Calculated properties

When trigonal Hg<sub>5</sub>Se<sub>4</sub>Te [P3m1] (-0.5% uniaxial strain parallel to [0001]) is calculated with HSE06, the calculated energy gap is 0.0 eV. When tetragonal Ca<sub>4</sub>SbSe<sub>2</sub>Cl [I4/mmm] (with the lattice vectors of Ca<sub>4</sub>AsSe<sub>2</sub>Cl) is calculated with HSE06, the calculated energy gap is 1.9 eV.